With PBEsol, we obtain for Si: the Si(001) surface with 2 B, 1 P and 2 H added, and 2 Si removed, structure cd4748 an energy from the start of -0.30 eV.